Within HSE06, V_O with 2 added H near the m-HfO2(001)/a-SiO2 interface (interface 1, 2.5 Å deep in the monoclinic HfO2) (remark: one site in one model; the passivant doesn't stay bonded at the defect; its depth differs with its charge; this method missed its lab check) is found to have an isotropic hyperfine coupling constant A_iso of the 177Hf nucleus with the most spin density, charge state +3 of 226.3 MHz.